DFT results

- bare TiN(100), Si atom (in SiH3; bonded to 3 H, and to N of the surface) of the adsorbed product of the step SiH3(NSi2H6) → SiH3* + NSi2H6*, coverage 0.86 per nm²: RPBE ΔSCF on r2SCAN+rVV10 geometries (remark: its lab check passed, but had no case like this; the program warned about the relaxation's electronic state; the product may have lower forms) E_B(Si 2p3/2) (E_F = 0, calibrated to one experimental line) 101.66 eV
- reaction TiCp2* → Ti(Cp)* + (Cp)* on Si/Ti-terminated C54-TiSi2(131) (axes a < b < c): harmonic transition-state theory on rev-vdW-DF2 (remark: this method missed its lab check on barriers) log₁₀(k_−1/s⁻¹), reverse step, per site with θ = 1 for each reacting adsorbate, T = 300 °C 4.3
- Au(111)/Al0.67Sc0.33N(0001)/Pt(111) capacitor, listed top to bottom, with wurtzite Al0.67Sc0.33N, short-circuited, 8 cation planes thick, ordered alloy with zigzag chains of the rarer cation, fcc Pt and fcc Au strained to fit the film, abrupt single-domain model, polarized toward the top interface: HSE06 band edges on the r2SCAN+rVV10 line-up (remark: this method missed its lab check) electron barrier Φ_e at the interface with negative bound polarization charge 2.10 eV, n-type SBH (polarization into the interface) 1.78 eV, hole SBH at the interface on the tail side of the polarization vector 1.99 eV, hole injection barrier at the electrode to which the polarization points 2.30 eV
- P at the coincidence interface of Cu(111) with Ti-terminated TiN(111), substituting on the most compressed Cu site, one solute atom per 0.66 nm², matched at 4:3 surface cells, rotated by 30°, TiN strained by -2.4% and -2.4%: r²SCAN (remark: not checked against measurements; an idealized interface, with no sites tried inside the TiN) E_seg vs. substitutional solute in bulk Cu (E_seg < 0: segregation favored) -0.07 eV
- hydroxylated (-111) face of monoclinic-phase ZrO2 bearing 4.5 bridging OH groups per square nanometer, surface Zr atom (bonded to 6 O, and to O and C of the adsorbate; 1.3 Å below the adsorbate-free surface's top heavy atom) beside intact adsorbed CO2, adsorbed at a surface density of 0.75 × 10¹⁴ per cm²: PBEsol ΔSCF on r2SCAN+rVV10 geometries (remark: its lab check passed, but had no case like this; a bond of the surface opens; less sure for a transition metal in a compound) Zr 3d5/2 CLS relative to the substrate component 0.38 eV
- Nb4N3 in I4/mmm, vacancy-mediated Sc diffusion, substitutional on the Nb site, paired with V_Nb: PBEsol on r2SCAN geometries (remark: the same calculation in r2SCAN missed its lab check) extrinsic diffusion activation energy (fixed vacancy concentration) 3.71 eV
- α-quartz SiO2 in P3221, (Li_i + Sn_Si) complex, charge 0, spin 1/2, about C1 symmetry, nucleus: Li with 4 O at 1.83 to 2.00 Å and 1 Si at 2.59 Å, part of the defect, 2.9 Å from the atom with the most spin: HSE contact hyperfine coupling to the lithium-7 nucleus 1.07 MHz, axial component b of the ⁷Li hyperfine tensor (A∥ = A_iso + 2b) 0.90 MHz, e²qQ/h for ⁷Li -0.14 MHz, atomic spin population (Voronoi partitioning) 0.002 electrons
- F-covered bixbyite In2O3(111) with 3.4 F atoms per nm², ligand transfer F* + GaCl3 → Cl* + GaFCl2, which hands Cl to a top In atom (originally bonded to 3 O and 3 F), A = 1.78 nm² per surface cell: HSE06-D3(BJ)//r2SCAN+rVV10 (remark: not checked against measurements) reaction energy from the separated reactants to the separated products -0.15 eV, reaction energy from the separated reactants to the adsorbed products, before desorption -2.51 eV, product desorption energy 2.36 eV
- 4H-SiC slab with a bare (11-20) face, C atom (in C4H12NSi; bonded to 3 H and Si; one of 2 alike) of reacted SiMe3(NMe2) (split into C4H12NSi (on C and Si) and CH3 (on Si)), adsorbed at a surface density of 0.93 × 10¹⁴ per cm²: r2SCAN+rVV10 (remark: other products may be lower) bonded C–H distance 1.09 Å, bonded C–Si distance 1.87 Å, perpendicular height above the outermost heavy atom of the adsorbate-free substrate 3.1 Å
- Ag, diffusion of the Nb_Ag-V_Ag complex, path: the lowest for long-range travel: GGA-PBEsol (remark: a rival form or path lies close; this method missed its lab check) pressure derivative of the migration barrier, dE_m/dP 1.8 Å^3, biaxial strain sensitivity of the activation energy for migration, (111) plane, tension positive, signed minimum over orientations -30 meV/%, strain derivative of the migration barrier for biaxial strain in the (111) plane (tensile positive), maximum over orientations 0 meV/%, lower limit over orientations of the slope of hopping barrier versus tensile strain, uniaxial loading along [100] -73 meV/%, upper limit over orientations of the slope of hopping barrier versus tensile strain, uniaxial loading along [100] 34 meV/%
- one additional Ag atom in normal-density a-SiO2 (bond-switching model), average of the lowest-energy sites of the cells: r²SCAN (remark: not checked against measurements; the glass is a bond-switching model) ε(+/0) − E_v 4.19 eV, ε(0/-) − E_v 4.69 eV
- gas-phase reaction Rh(Me-amd)(CO)2 + Cl → Rh(CH3NC(CH3)NCH2)(CO)2 + HCl, Me-amd: N,N'-dimethylacetamidinate: PBE0-D3(BJ)//ωB97X-D3(BJ) (remark: the same calculation in ωB97M-V missed its lab check on transition metals' reaction enthalpies) Δ_rH(298 K) -79.3 kJ/mol
- InP, (V_P + S_P) complex, charge +1, spin 1/2, about C1 symmetry, nucleus: In with 2 P at 2.63 to 2.71 Å and 2 In at 3.22 to 3.23 Å, 3.22 Å from the atom with the most spin: HSE (remark: this charge is never the stable one; the isotropic part lacks core polarization) ¹¹⁵In isotropic hyperfine constant -310 MHz, anisotropic ¹¹⁵In hyperfine interaction constant b (A∥ = a + 2b) 62.4 MHz
- OH-terminated Si(111) (one OH per surface Si atom), band of the Hf-Cl stretch of Cl bonded to Hf (mixed with the motion of the slab's own bonds; 2 modes per cell) at the reacting site after the step O-H* + HfCl4 → O-HfCl3* + HCl, A_cell = 1.2 nm²: rev-vdW-DF2 (remark: an idealized termination; the product may have lower forms) average length of the stretching bonds 2.369 Å
- amorphous InZnO_x (In/Zn = 2/1), Zn atom (bonded to 4 O; 2.46 Å from the defect) at interstitial H (charge -1; as a hydroxyl; nearest metals Zn at 2.5 Å, Zn at 2.6 Å, In at 2.7 Å, In at 2.8 Å and In at 2.9 Å): r²SCAN (remark: such values missed their lab check; a learned potential made the glass; metals trap two of the electrons, and in HSE06 such forms are almost never as stable as charge +1; includes a lasting rearrangement of the glass) ⁶⁷Zn quadrupole coupling constant (C_Q) 18.7 MHz, asymmetry parameter η of the electric field gradient tensor 0.47
- elementary step CH3CH2CH3* + * → CH3CH2CH2* + H* on Ni2Al3(10-11) with Al termination: optB88-vdW//rev-vdW-DF2 (remark: the same calculation in rev-vdW-DF2 missed its lab check) activation barrier relative to the adsorbed reactant 1.14 eV, energy of the activated complex relative to the reactant in the gas phase 0.78 eV
- alpha-Al2O3 in R-3c, Hg_Al center, total magnetic moment 2 μB for q = +1 and 1 μB for q = 0: DD-r2SCAN (remark: such values missed their lab check) ΔE_rel at q = +1, initial geometry q = 0 1.06 eV, Huang–Rhys factor for lattice relaxation after the charge-state change 0 → +1, evaluated in charge state +1 22, effective vibrational quantum ħΩ at charge +1 along the generalized coordinate Q between charge states +1 and 0 37 meV, ΔE_rel at q = 0, initial geometry q = +1 1.15 eV, Huang–Rhys factor for lattice relaxation after the charge-state change +1 → 0, evaluated in charge state 0 24, effective vibrational quantum ħΩ at charge 0 along the generalized coordinate Q between charge states +1 and 0 37 meV
- amorphous InZnO_x (In/Zn = 1/2), O atom (bonded to 2 In and 2 Zn; 2.15 Å from the defect) at an O vacancy (charge +2; the missing O was bonded to 1 In and 3 Zn; nearest metals Zn at 2.0 Å, Zn at 2.1 Å, Zn at 2.5 Å, In at 2.8 Å and In at 2.9 Å): HSE06 on r2SCAN geometries (remark: such values missed their lab check; a learned potential made the glass; includes a lasting rearrangement of the glass) C_Q(¹⁷O) 3.15 MHz
- missing nitrogen atom with 2 added fluorine atoms near the GaN(0001)/Al2O3 interface, Ga-face GaN(0001)/Al2O3, interface no. 1, 1.5 Å on the GaN side: r²SCAN (remark: one site in one model; the defect moves or rebonds away from this site; includes a wider rearrangement of the stack; a lower state of another sort isn't counted; not checked against measurements) binding energy (positive if bound) relative to 2 separate atoms of interstitial F 5.1 Å into the GaN (Fermi level at the VBM of GaN) 7.19 eV
- the reaction CH3OH* → CH3O* + H* on Mo(321) precovered with 1.2 PhEt per nm², 1.67 nm² cell, PhEt: ethylbenzene: rev-vdW-DF2 (remark: this method missed its lab check on clean surfaces' barriers; any barrier to entering the layer is left out) energy of the activated complex relative to the reactant in the gas phase -0.66 eV
- the reaction CH2C(CH)O* → CH2C(C)O* + H* on Al/Cu-terminated η2-CuAl(001) (axes b < c < a): harmonic transition-state theory on optB88-vdW//rev-vdW-DF2 (remark: the same calculation in rev-vdW-DF2 missed its lab check on barriers) log10 of the rate constant of the forward reaction in s⁻¹ at 200 °C -1.4, log10 of the rate constant of the forward reaction in s⁻¹ at 300 °C 1.2, log10 of the rate constant of the forward reaction in s⁻¹ at 400 °C 3.0, log₁₀(k_−1/s⁻¹), reverse step, per site with θ = 1 for each reacting adsorbate, T = 300 °C 4.2
- GaN, (As_N + As_N) complex, total magnetic moment 0 μB for q = +2 and 1 μB for q = +1: DD-r2SCAN (remark: such barriers missed their lab check, and real ones can be far lower) classical barrier for electron capture at charge state +2 (configuration-coordinate diagram) 0.66 eV, non-radiative electron-capture barrier by Marcus theory, starting from charge state +2 0.62 eV, classical barrier for hole capture at charge state +1 (configuration-coordinate diagram) 0.09 eV, Marcus barrier for hole capture in charge state +1 0.03 eV
- clean Ge(001) 2×1, neutral Te atom on Ge's site, lateral cell area of 1.28 nm²: rev-vdW-DF2//r2SCAN+rVV10 (remark: r2SCAN+rVV10 missed its lab check; includes a rearrangement of the surface; may include the trapping of the dopant's carrier; the dopant has lost some of that site's bonds) ΔE_seg (L9 → L4, sub-dimer-row site), <0 favourable -0.73 eV
- MgZnO2 (Pmc21) with 12.5% of the Zn sites occupied by Al (2.6×10²¹ cm⁻³), ordered alloy supercell, periodic charge-neutral doping, pristine r2SCAN lattice constants, SOC not included: r²SCAN (remark: not checked against measurements) valence-band shift ΔE_v relative to the undoped crystal, aligned at the host cores -0.093 eV, unfolded spectral weight of the valence band maximum 78 %, Al contribution to the valence band maximum 0.1 %, shift of the conduction band minimum on doping, referenced to the host atomic cores -0.095 eV, Bloch character retained by the conduction band edge 99 %, Al contribution to the conduction band minimum 2.3 %